Pca2_1 Hf0.5Zr0.5O2(001) ferroelectric capacitor with Si-terminated CoSi2(001) electrodes under short-circuit boundary conditions, 8 cation planes thick, ordered alloy, fluorite-type CoSi2 strained to fit the film, abrupt single-domain model, polarization counted from cubic fluorite, with 1/2 F added for each outermost cation at its top interface, polarized away from the top interface, at the interface that the polarization points away from by r2SCAN+rVV10 (remark: not checked against measurements; the electrode is strained by up to 5.1%; an electrode reconstructed) → interfacial Zr–Si contact density (Zr in the film, Si in the electrode) 3.8 per nm², shortest distance from a film zirconium atom to an electrode silicon atom 3.11 Å, average Zr(film)–Si(electrode) bond length 3.11 Å, interfacial Hf–Si contact density (Hf in the film, Si in the electrode) 3.8 per nm², shortest distance from a film hafnium atom to an electrode silicon atom 3.36 Å, average Hf(film)–Si(electrode) bond length 3.36 Å